compound, space group, system, theory, remark, work function Φ [eV]
lithium ozonide (LiO3), Imm2, "(010) face, 5.0 Å thick layer", DFT (r2SCAN), doubtful, 6.5
GaSnTe (gallium tin telluride), R-3m, "nanosheet, 2-layer stack", HSE06+D3(BJ), -, 4.5
Bi2 In3 Sb1 Te9, -, "neutral vacancy on the bismuth sublattice in a sheet, 30-atom supercell", DFT (r2SCAN), doubtful, 4.8
orthorhombic nickel germanide, Pnma, "(010) face, 6.9 Å thick layer", DFT (r2SCAN), -, 4.6
Fe2RhAu intermetallic, -, "(100) slab, ~8 Å slab cut parallel to {110} of the tetragonal parent structure, with Ag occupying the outermost Au sites", TM, -, 4.6
TiTaWRu, P4mm, "(110) surface, 4.4 Å film", DFT (r2SCAN), -, 4.6
NiAu5Cu6, Cmmm, "(010) surface, 5.8 Å film", r²SCAN+rVV10, -, 4.9
SrCo4Ge6 (strontium cobalt germanide), I-42m, "(001) face, 4.3 Å thick layer", hybrid DFT (HSE06), -, 4.9
Au2Zn3 intermetallic, Fdd2, "(100) face, 9.2 Å thick layer", SG4, -, 4.6
CaPtSi (calcium platinum silicide), Pnma, "(010) face, 8.7 Å thick layer", rev-vdW-DF2, -, 3.6
CaY2Te3, -, "(010) film, about 9 Å thick, with Sr for the outermost Ca", DFT (r2SCAN), -, 2.6
WMo intermetallic, Fd-3m, "(111) face, 3.6 Å thick layer", DFT (LDA), -, 3.8
PdPtGe (palladium platinum germanide), I-4m2, "(100) face, 6.0 Å thick layer", r²SCAN+SOC, "doubtful: the k-mesh, or the interpolation on it, may be too coarse", 4.7
Mn2CoAl2B2 (manganese cobalt aluminum boride), Cmmm, "(100) face, 7.1 Å thick layer", r²SCAN+rVV10, -, 4.4
TaW2SnS8, -, sheet, DFT (r2SCAN), -, 6.0
Hf4PdCu, P4/mmm, "(110) surface, 11.2 Å film", DFT (r2SCAN), -, 3.9